Simulation summary

clean tungsten (110) surface, reaction toluidine → C7H8N* + H* (by N-H scission; toluidine = p-toluidine), 1.13 nm² surface unit cell by optB88-vdW//r²SCAN+rVV10 (remark: not checked against measurements) -> reaction energy (from the separated reactants to the adsorbed products, with the surface annealed) -3.25 eV
electron-induced heterolytic cleavage of an isolated GeH2I molecule into I⁻ and the ion–neutral complex GeH2⁺ by ωB97M-V//ωB97X-D3(BJ) (remark: not checked against measurements) -> thermochemical threshold energy at 0 K 7.51 eV
step in which adsorbed MoCl4 and adsorbed Al react to give adsorbed MoCl3 and adsorbed AlCl on Mo(321) by r²SCAN+rVV10//rev-vdW-DF2 (remark: the same calculation in rev-vdW-DF2 missed its lab check; the barrier may be too low, as DFT didn't follow the whole path; a reactant or product has no intact minimum) -> activation barrier from the separately adsorbed reactants 0.85 eV
conversion of the ring substituent C(CH2)(CH3) to C(CH)(CH3) in adsorbed cyclo[C(C(CH2)(CH3))CHCHC(CH3)CHCH], with release of H* onto Ru(10-11) by RPBE//rev-vdW-DF2 -> activation barrier from the adsorbed reactant 0.43 eV, energy of the transition state relative to the gas-phase reactant -1.09 eV
a-SiC:H with 42 at.% H (modeled as Si40C44H60), reaction Si-C + H2O → Si-OH + H-C of one molecule with one Si-C bond, one representative site: d(Si–C) = 1.88 Å, attacked Si neighbors 4 C, leaving C neighbors 2 H + 2 Si, ∠Si–C–X = 107°, 108°, 111° from this bond by rev-vdW-DF2 on r²SCAN+rVV10 geometries (remark: not checked against measurements; the glass is a bond-switching model) -> energy of the molecule beside the bond before it reacts (relative to the free gas and the empty glass) -0.39 eV
4H-SiC, P incorporated on the Si sublattice (PSi), 4H structure, k site of the Si sublattice, defect charge +1, 1e20 defects per cm³, phonon-carrier scattering excluded, isotropic average by r²SCAN + T-matrix and Boltzmann transport (remark: this method missed its lab check on dopants that give free carriers; the defect's scattering is probably a little low) -> lattice thermal conductivity at 300 K (with only the defect's force-constant change) 410 W/(m K)
the gas-phase reaction Mo(CH2CHCH2)4 → Mo(CH2CHCH2)2 + CH2CHCH2CH2CHCH2 by r²SCAN-D4//PBE0-D3(BJ) (remark: the same calculation in ωB97M-V missed its lab check on main-group barriers; the saddle lies below the separated products; the products need a change of spin) -> activation enthalpy at 298 K (one step) 128.0 kJ/mol
the first transition state in the aqueous cleavage of the Si-O bond of Si(OH)2F-OSi(OH)3 (a cluster model of SiO2) by NH2OH (by its O), 3 further explicit waters, etchant at 1 mol/L, associative path; at this point: Si-O forms by B3LYP-D4/C-PCM -> Si-O distance (bond to the leaving group) 1.625 Å, magnitude of the imaginary frequency 170 cm-1, Si-O distance (forming bond) 2.328 Å, angle between the forming bond and the bond to the leaving group 84 degrees